Computed values

At the PBEsol ΔSCF on r2SCAN geometries level, B on Al's site next to Ge on Al's site in wurtzite AlN (P63mc) (charge -1, atom: Ge with 3 N at 2.00 to 2.05 Å, part of the defect) (remark: such values missed their lab check) shows a core-level Ge 2p binding-energy shift (relative to Ge on Al's site at charge +1) of -2.47 eV.
According to r2SCAN ΔSCF on HSE06 geometries, a Ge atom (bonded to 1 Si at 2.43 Å and 2 Ge at 2.46 to 2.61 Å; 2.0 Å from the defect's centre; 4.9 Å into the Si0.5Ge0.5 from the interface) at a Si vacancy (charge -1; spin moment 1 μB; 3.5 Å into the Si0.5Ge0.5 from the interface) in a stack of coherent Si0.5Ge0.5/Si(001) heterostructure with Si0.5Ge0.5 strained to the substrate (remark: atoms' shifts narrowly missed their lab check; one small model of the interface; the mean of any spin-split line; includes a move of the unpaired electrons, which photoemission may not show) has a core-level Ge 2p binding-energy shift (relative to the same atom without the defect) of -0.40 eV.